First-principles data

compound	symmetry	system	functional	remark	result
Hf4BC3	Pm-3m	-	rev-vdW-DF2	-	D(E) averaged from about 0.4 eV below to about 0.4 eV above EF 0.259 states/eV per atom
Ge6 Sn1	R-3m	neutral Ge-site vacancy (site 1 of 6), 42-atom cell	HSE06 hybrid DFT	-	D(E) averaged from about 0.4 eV below to about 0.4 eV above EF 0.130 states/eV per atom
Cd1 Y5	P4/mmm	-	r²SCAN+SOC	-	D(E) averaged from about 0.4 eV below to about 0.4 eV above EF 1.430 states/eV per atom
CrZrCN	R3m	Hf substituting for Zr, 25% Hf	rMGGAC	not the ground state	D(E) averaged from about 0.4 eV below to about 0.4 eV above EF 0.210 states/eV per atom; spin polarisation near the Fermi level 55.27 %; M_tot per cell 11.19 Bohr magnetons; maximum spin magnetic moment on a single atom 2.818 Bohr magnetons
RuCoCu2	P4/mmm	Pt substituting for Co, 1 in 9	DFT (PBEsol)	-	D(E) averaged from about 0.4 eV below to about 0.4 eV above EF 1.162 states/eV per atom; spin polarisation near the Fermi level -31.81 %; M_tot per cell 15.67 Bohr magnetons; maximum spin magnetic moment on a single atom 1.748 Bohr magnetons
Ag1 Ge4 Pt3 Y2	P-4m2	neutral Pt-site vacancy (4-fold site), 30-atom cell	HSE06 hybrid DFT	-	D(E) averaged from about 0.4 eV below to about 0.4 eV above EF 0.316 states/eV per atom
Au1 Ni3 Sb4 Sr2	C222	Si atom occupying a Sb lattice site (site 1 of 3), 1 in 12	DFT (PBEsol)	-	D(E) averaged from about 0.4 eV below to about 0.4 eV above EF 0.491 states/eV per atom
Ge3 Ni4 Si1 Y2	P-4m2	-	HSE06 hybrid DFT	-	D(E) averaged from about 0.4 eV below to about 0.4 eV above EF 0.382 states/eV per atom
VMoC	P3m1	neutral Mo vacancy, 27-atom cell	HSE06 hybrid DFT	-	D(E) averaged from about 0.4 eV below to about 0.4 eV above EF 0.371 states/eV per atom
La4IrO7	C2/m	-	vdW-DF-cx	-	D(E) averaged from about 0.4 eV below to about 0.4 eV above EF 0.237 states/eV per atom
Nb2 Pt3 S8 Se2	P-3m1	-	rVV10	-	D(E) averaged from about 0.4 eV below to about 0.4 eV above EF 0.361 states/eV per atom
inverse Heusler Mn2CoGe	-	neutral Mn on the Ge site, 32-atom cell	DFT (PBEsol)	doubtful	D(E) averaged from about 0.4 eV below to about 0.4 eV above EF 0.763 states/eV per atom; spin polarisation near the Fermi level 61.54 %; M_tot per cell 27 Bohr magnetons; maximum spin magnetic moment on a single atom 2.955 Bohr magnetons